Computed values

aqueous redox couple [WOF<sub>5</sub>]⁻/[WF<sub>5</sub>(OH)]⁻, written as [WOF<sub>5</sub>]⁻ + H⁺ + e⁻ ⇌ [WF<sub>5</sub>(OH)]⁻ by LC-ωPBE-D3(BJ)/SMD//B3LYP-D4 with no outer waters (remark: the same calculation in ωB97M-V/SMD missed its lab check; the method's mean absolute error on like measurements is 0.44 V) -> standard electrode potential relative to the standard hydrogen electrode (SHE) -0.36 V
aqueous [GeF(OH)<sub>5</sub>]²⁻ + 2 H⁺ + 2 e⁻ → [GeOF(OH)]²⁻ + 3 H<sub>2</sub>O by r2SCAN-D4/SMD//B3LYP-D4 with no outer waters (remark: the same calculation in ωB97M-V/SMD missed its lab check; the method's mean absolute error on like measurements is 0.26 V) -> standard electrode potential relative to the standard hydrogen electrode (SHE) -0.53 V
aqueous half-reaction [VO2F2]⁻ + H2O + e⁻ ⇌ [VOF2(OH)2]²⁻ by r2SCAN-D4/SMD//B3LYP-D4 with no outer waters and a literature proton hydration energy (remark: the same calculation in ωB97M-V/SMD missed its lab check; the method's mean absolute error on like measurements is 0.26 V) -> standard electrode potential relative to the standard hydrogen electrode (SHE) -0.73 V
aqueous half-reaction [TeOF4(OH)]⁻ + 2 H⁺ + 2 e⁻ ⇌ [TeF4(OH)]⁻ + H2O by LC-ωPBE-D3(BJ)/SMD//B3LYP-D4 with no outer waters (remark: the same calculation in ωB97M-V/SMD missed its lab check; the method's mean absolute error on like measurements is 0.44 V) -> standard electrode potential relative to the standard hydrogen electrode (SHE) 1.24 V
the aqueous half-reaction [TiF5(H2O)]⁻ + e⁻ ⇌ [TiF5(H2O)]²⁻ by ωB97M-V/C-PCM//B3LYP-D4 with no outer waters and a literature proton hydration energy (remark: the same calculation in ωB97M-V/SMD missed its lab check) -> standard electrode potential relative to the standard hydrogen electrode (SHE) -0.98 V
reduction [Ni(NH<sub>3</sub>)<sub>6</sub>]³⁺ + e⁻ = [Ni(NH<sub>3</sub>)<sub>6</sub>]²⁺ in aqueous solution by PBE0-D3(BJ)/SMD//B3LYP-D4 with no outer waters and a literature proton hydration energy (remark: the same calculation in ωB97M-V/SMD missed its lab check; the method's mean absolute error on like measurements is 0.38 V) -> standard electrode potential relative to the standard hydrogen electrode (SHE) 1.60 V
aqueous [Cu(C<sub>7</sub>H<sub>6</sub>N<sub>2</sub>)(H<sub>2</sub>O)<sub>5</sub>]²⁺/[Cu(C<sub>7</sub>H<sub>6</sub>N<sub>2</sub>)(H<sub>2</sub>O)<sub>2</sub>]⁺ couple with release of 3 H<sub>2</sub>O, ligand, in any protonation state: benzimidazole by r2SCAN-D4/SMD//B3LYP-D4 with no outer waters and a literature proton hydration energy (remark: the same calculation in ωB97M-V/SMD missed its lab check; the method's mean absolute error on like measurements is 0.26 V) -> standard electrode potential relative to the standard hydrogen electrode (SHE) 0.51 V
the aqueous half-reaction [Ni(NH3)5(H2O)]³⁺ + e⁻ ⇌ [Ni(NH3)5(H2O)]²⁺ by ωB97M-V/SMD//B3LYP-D4 with 12 explicit outer waters (remark: the method's mean absolute error on like measurements is 0.19 V) -> standard electrode potential relative to the standard hydrogen electrode (SHE) 1.65 V
aqueous half-reaction [VOF(H2O)4]⁺ + e⁻ ⇌ [VF(OH)2(H2O)3] by r2SCAN-D4/SMD//B3LYP-D4 with 12 explicit outer waters (remark: the method's mean absolute error on like measurements is 0.30 V) -> standard electrode potential relative to the standard hydrogen electrode (SHE) -0.11 V